DFT results

[transition-state theory on r²SCAN+rVV10] amorphous Hf2Si2O5N2, reaction Si-N + H2O → Si-OH + H-N of one molecule with one Si-N bond, at one 1.69 Å bond picked as typical, with the attacked Si bonded to 2 O and 2 N, and the leaving N to 3 Si at angles of 120° and 151° to the bond (remark: not checked against measurements; a learned potential made the glass; other bonds change too; the search is unsure in glasses with a metal; the attacked bond doesn't fully break; no tunnelling or back reaction): log10 of the number of reactions per bond per second at 400 °C when equilibrated with the gas at 1 bar = -9.7, log10 of the number of reactions per bond per second at 900 °C when equilibrated with the gas at 1 bar = -1.8
[r²SCAN+rVV10//rev-vdW-DF2] reaction MoHCp(CO)3* + O* → MoHCp(CO)2* + CO2* on Mo(110) (remark: this method puts whole depositions too far uphill): reaction energy relative to isolated adsorbed species, without coadsorbate interactions = 0.84 eV
[transition-state theory on rev-vdW-DF2//r²SCAN+rVV10] hydroxylated monoclinic ZrO2(-111), with 4.5 bridging OH per nm², reaction O-H* + MoCl5 → O-MoCl4* + HCl at a full inhibitor layer of bis(dimethylamino)dimethylsilane (bound by SiMe2(NMe2)2 + H* → SiC4H12N* + C2H7N; 2.3 per nm²), less one molecule per cell,, 1.33 nm² cell, gas at 10 Pa (remark: not checked against measurements; with estimated vibrations): log10 of the net turnover frequency in s⁻¹ at 250 °C, neglecting competing reactions = -1.6, log10 of the net turnover frequency in s⁻¹ at 400 °C, neglecting competing reactions = 1.8, log10 of the net turnover frequency in s⁻¹ at 550 °C, neglecting competing reactions = 3.7
[PBE0-D3(BJ) on r²SCAN+rVV10 geometries] amorphous SiO2 of low density, one H2 molecule, at one cell's lowest site, centred 3.11 Å from the nearest atom of the undisturbed glass, closest contact H to O 2.87 Å (remark: not checked against measurements; the glass is a bond-switching model): solution energy (relative to the free gas, negative if bound) = -0.14 eV
[r2SCAN] a-In–Ga–Zn–O with cation ratio In:Ga:Zn = 3:1:2, O atom (bonded to 1 In and 2 Zn; 3.54 Å from the defect) at an O vacancy (charge +2; the missing O was bonded to 1 In, 1 Ga and 2 Zn; nearest metals Zn at 2.6 Å, Zn at 2.9 Å, Ga at 3.1 Å, In at 3.1 Å and In at 3.4 Å) (remark: not checked against measurements; a learned potential made the glass; includes a lasting rearrangement of the glass; without the cell's charged background, about 0.2 eV higher per unit of positive charge; with the core hole its sign may differ): initial-state contribution to the O 1s binding energy shift from the average over O atoms in the defect-free film = 0.03 eV, O 1s binding energy shift in the initial-state approximation, relative to the same atom without the defect = 0.20 eV
[HSE06] Si-I, interstitial Nb, ground-state structure at each charge state q (remark: the spin is unsure): defect relaxation volume in charge state +1 at E_F = E_VBM = 9.6 Å³, relaxation volume in charge state +1 with the Fermi level at the conduction band minimum = 6.8 Å³, linear strain dependence of the formation energy under in-plane biaxial tension on (001), defect charge +1, Fermi level pinned at the valence band edge = -74 meV/%, slope of defect formation energy vs. tensile strain, uniaxial stress along [110], charge +1, Fermi level at the valence band edge = -35 meV/%
[ωB97M-V without VV10//ωB97X-D3(BJ)] gaseous RuF2(NH2), name: amidodifluororuthenium (remark: a ground state's spin is unsure): μ_tot = 3.90 D
[HSE06 on r²SCAN+rVV10 geometries] t-HfO2 (001) slab in vacuum (P42/nmc, 8 cation layers), Miller indices refer to a 3.6 × 3.6 × 5.2 Å cell, 2 O per 25 Å² cell on each surface replaced by 2 F each (remark: not checked against measurements; the film left that phase as it relaxed, and what it became depends on the search; the k-mesh can miss a band edge): average ionization potential of the two surfaces = 9.45 eV, electron affinity χ (two-surface average) = 3.23 eV, calculated E_gap (counting any surface states) = 6.22 eV